Calculated properties

compound, space group, system, functional, result
ordered YSc0.5Ga0.5N2, "R3m, no. 160", -, DFT (PBEsol), a 3.287 Å; unit-cell parameter c 31.43 Å; calculated density 5.901 g/cm^3; average nearest-neighbor distance ⟨dNN⟩ 2.285 Å
NaAgB2Se4, "I422, no. 97", at 2 GPa, DFT (PBEsol), a 7.097 Å; unit-cell parameter c 5.545 Å; calculated density 5.569 g/cm^3; average nearest-neighbor distance ⟨dNN⟩ 2.246 Å; minimum first-shell distance around Ag 2.772 Å; distance from silver to the furthest atom in its first coordination sphere 3.027 Å